First-principles data

According to r2SCAN+SOC, a neutral Al self-interstitial in In3AlP4 (space group R-3m, #166) (supercell size: 32 atoms) has an electronic density of states near the Fermi level (within about 0.4 eV) of 0.271 states/eV per atom.

According to r²SCAN, Ta5NbN3 (space group R3, #146) has a length of lattice vector a of 5.334 Å and a lattice parameter c of 14.68 Å.